optB86b-vdW predicts that the (11-20) surface plane of trigonal NiAuSnSb in P3m1 (film thickness 4.1 Å) has a N(E) within ~0.2 eV of E<sub>F</sub> of 0.587 states/eV per atom.

DFT (PBEsol) predicts that Zr-site In in monoclinic ZrGe<sub>2</sub>N<sub>4</sub> in Cc (16.7% In substitution) (remark: doubtful) has a calculated maximum gap around the Fermi energy of 1.147 eV.

PBEsol+D3(BJ) gives the (100) surface plane of tetragonal Mg<sub>2</sub>ZnO<sub>3</sub> in P4/nmm (film thickness 9.0 Å) a valence band maximum below the vacuum level of 4.31 eV.

DFT (PBEsol) predicts that tetragonal Pt<sub>4</sub>AgCu<sub>5</sub> in P4/mmm has a C<sub>33</sub> of 216.7 GPa, a C<sub>44</sub> of 95.17 GPa, a ν (Hill average) of 0.357, a longitudinal acoustic velocity (polycrystalline average) of 4.394 km s⁻¹, an aggregate shear-wave velocity V<sub>S</sub> of 2.070 km s⁻¹ and a θ<sub>D</sub> from elastic constants of 292.1 K.

mBEEF predicts that the (010) surface of Ga3NP2 in Imm2 (5.5 Å film) has an electron affinity χ of 5.01 eV.

DFT (PBEsol) gives tetragonal Zr<sub>2</sub>Rh<sub>2</sub>Ag in P4/mbm a min. optical phonon freq. at Γ (imag. as negative) of -27.23 1/cm.

DFT (PBEsol) predicts that triclinic Hf<sub>5</sub>Ta<sub>2</sub>C<sub>7</sub> in P-1 (remark: doubtful: it relaxed to a cell whose proportions differ from the given one's by over 8%) has a N(E) within ~0.4 eV of E<sub>F</sub> of 0.209 states/eV per atom.

DFT (LDA) gives the (110) surface plane of cubic VIrAl<sub>2</sub> in Fm-3m (film thickness 8.5 Å) a N(E) within ~0.2 eV of E<sub>F</sub> of 0.821 states/eV per atom, a spin polarisation near the Fermi level of 50.98 % and a maximum local spin moment of 1.913 Bohr magnetons.

hybrid DFT (HSE06) gives a neutral Cu vacancy in orthorhombic AgCu<sub>2</sub>GaS<sub>4</sub> in Pmn2<sub>1</sub> (supercell of 32 atoms) a N(E) within ~0.4 eV of E<sub>F</sub> of 0.567 states/eV per atom.

PET-OMAD-S (machine-learned potential) predicts that orthorhombic HfZr<sub>5</sub>Al<sub>2</sub>N<sub>2</sub> in Amm2 has a formation energy from the elements of -1.08 eV atom⁻¹.

DFT (LDA) gives Co-site Au in rhombohedral Nb<sub>2</sub>Fe<sub>3</sub>Co in R-3m (1/4 substitution) a N(E) within ~0.4 eV of E<sub>F</sub> of 1.518 states/eV per atom, a spin polarisation near the Fermi level of -3.95 %, a total spin moment m<sub>s</sub> of the cell of 13.19 Bohr magnetons and a maximum local spin moment of 1.224 Bohr magnetons.

DFT (r2SCAN) gives a neutral Y self-interstitial in rhombohedral Y<sub>8</sub>CP<sub>3</sub>S<sub>4</sub> in R-3m (supercell of 32 atoms) a N(E) within ~0.4 eV of E<sub>F</sub> of 0.349 states/eV per atom.